{"formula": "Eu7Cl2F12", "sg": "P-6", "xc": "r2SCAN meta-GGA", "rms displacement along one axis at 0 K (Eu) [Å]": 0.036, "rms displacement along one axis at 0 K (Cl) [Å]": 0.057, "rms displacement along one axis at 0 K (F) [Å]": 0.064}
{"formula": "Li6CuB4O10", "sg": "P-1", "xc": "r2SCAN meta-GGA", "rms displacement along one axis at 0 K (Li) [Å]": 0.083, "rms displacement along one axis at 0 K (Cu) [Å]": 0.043, "rms displacement along one axis at 0 K (B) [Å]": 0.054, "rms displacement along one axis at 0 K (O) [Å]": 0.060}